{"compound": "Li3CeSc2Te6", "space_group": "C2/m, no. 12", "method": "r2SCAN+rVV10", "electron DOS effective mass [mₑ]": 1.2, "effective density of states at the conduction band edge at room temperature [per cm³]": 3.5e+19, "energy separation to the next conduction band of the same spin [eV]": 0.00, "density-of-states mass m_d* for holes [mₑ]": 23, "N_V (300 K) [per cm³]": 2.8e+21, "valence-band separation E_v1 − E_v2 within the VBM spin channel [eV]": 0.59}